amorphous Si87P13 oxide was studied in DFT (r2SCAN) (remark: a learned potential made the glass), where its DC dielectric constant equals 3.940.